Crystal & Symmetry & Case & Method & Remark & Result \\
\hline
4H-SiC & P63mc & F on C's site next to P on Si's site, 4H polytype, charge +2, on the C site with 4 Si at 1.89 Å and the Si site with 4 C at 1.89 to 1.90 Å & r²SCAN & such values missed their lab check & defect-induced change in the 1s binding energy of one carbon atom 3.1 Å from the center of the defect (initial-state model, relative to the perfect crystal) 1.12 eV; defect-induced change in the 1s binding energy of one carbon atom 3.3 Å from the center of the defect (initial-state model, relative to the perfect crystal) 1.13 eV; defect-induced change in the 2p binding energy of one silicon atom 3.4 Å from the center of the defect (initial-state model, relative to the perfect crystal) 0.78 eV; average initial-state C 1s core-level shift (CLS, binding-energy scale) from pristine bulk for 2 atoms in the shell 3.7 Å from the defect center, lower in value of the shell's 2 environments 0.73 eV; C 1s BE shift vs. defect-free bulk in the initial-state approximation (single atom 3.7 Å from the defect centre, higher-valued of 2 environments at this distance) 1.12 eV; defect-induced change in the 2p binding energy of one silicon atom 4.0 Å from the center of the defect (initial-state model, relative to the perfect crystal) 0.59 eV \\
C & Fd-3m & As on C's site next to a vacancy of C, charge -1 & r²SCAN & such values missed their lab check & mean initial-state C 1s binding energy shift of 6 atoms at 2.0 Å from the defect centre, relative to the pristine crystal -1.93 eV; mean initial-state C 1s binding energy shift of 11 atoms at 2.7 Å from the defect centre, relative to the pristine crystal -0.93 eV \\